{"compound": "H_i defect in amorphous In-Ga-Zn oxide, cation ratio In:Ga:Zn = 1:1:2", "system": "model 3 (162 atoms/cell), Fermi level at E_C, reservoir ½H2", "method": "r2SCAN", "remark": "a learned potential made the glass; the activation energy is too high, to judge by measurements", "formation plus migration energy for long-range diffusion, from the lowest-energy site, charge state +1 [eV]": -0.01}
{"compound": "H_i in amorphous InGaZnO4 generated with a cooling rate of 3 K/ps", "system": "averaged across samples, E_F at the CBM, relative to half the H2 energy", "method": "HSE06 (relaxed in HSE06)", "remark": "a learned potential made the glass; the activation energy is too high, to judge by measurements", "formation plus migration energy for long-range diffusion, from the lowest-energy site, charge state +1 [eV]": 0.40}
{"compound": "amorphous Ga2O3 with an O vacancy", "system": "model 3 (180 atoms/cell), Fermi level at E_C, reservoir ½O2", "method": "HISS", "remark": "a learned potential made the glass; not checked against measurements", "formation plus migration energy for long-range diffusion, from the lowest-energy site, charge state +2 [eV]": 6.14}
{"compound": "V_O defect in amorphous Ga-Zn oxide, Ga/Zn = 1/1", "system": "model 2 (162 atoms/cell), Fermi level at E_C, reservoir ½O2", "method": "HSE06", "remark": "a learned potential made the glass; not checked against measurements; corrected for the glass's own relaxation", "formation plus migration energy for long-range diffusion, from the lowest-energy site, charge state +2 [eV]": 4.51}
{"compound": "an O vacancy in amorphous In-Zn oxide (In:Zn = 2:1)", "system": "168-atom sample no. 3, Fermi level at the conduction band minimum, against ½O2", "method": "HISS", "remark": "a learned potential made the glass; not checked against measurements; the highest saddle's energy is only estimated; corrected for the glass's own relaxation; a lower path may be missing", "formation plus migration energy for long-range diffusion, from the lowest-energy site, charge state +2 [eV]": 3.49}
{"compound": "H_i defect in amorphous In-Ga-Zn oxide, cation ratio In:Ga:Zn = 4:1:1", "system": "model 6 (174 atoms/cell), Fermi level at E_C, reservoir ½H2", "method": "r2SCAN", "remark": "a learned potential made the glass; the activation energy is too high, to judge by measurements", "formation plus migration energy for long-range diffusion, from the lowest-energy site, charge state +1 [eV]": -0.31}
{"compound": "H_i defect in amorphous In-Ga-Zn oxide, cation ratio In:Ga:Zn = 3:1:1", "system": "model 8 (168 atoms/cell), Fermi level at E_C, reservoir ½H2", "method": "HSE06", "remark": "a learned potential made the glass; the activation energy is too high, to judge by measurements", "formation plus migration energy for long-range diffusion, from the lowest-energy site, charge state +1 [eV]": 0.02}
{"compound": "H_i defect in amorphous In-Ga-Zn oxide, cation ratio In:Ga:Zn = 2:1:2", "system": "averaged across samples, E_F at the CBM, relative to half the H2 energy", "method": "r2SCAN", "remark": "a learned potential made the glass; the activation energy is too high, to judge by measurements", "formation plus migration energy for long-range diffusion, from the lowest-energy site, charge state +1 [eV]": -0.14}
{"compound": "an O vacancy in amorphous In-Zn oxide (In:Zn = 1:2)", "system": "mean over samples, Fermi level at the conduction band minimum, against ½O2", "method": "HSE06", "remark": "a learned potential made the glass; not checked against measurements", "formation plus migration energy for long-range diffusion, from the lowest-energy site, charge state +2 [eV]": 2.84}
{"compound": "H_i defect in amorphous In-Ga-Zn oxide, cation ratio In:Ga:Zn = 1:3:2", "system": "model 1 (168 atoms/cell), Fermi level at E_C, reservoir ½H2", "method": "HISS", "remark": "a learned potential made the glass; the activation energy is too high, to judge by measurements; the highest saddle's energy is only estimated", "formation plus migration energy for long-range diffusion, from the lowest-energy site, charge state +1 [eV]": 1.08}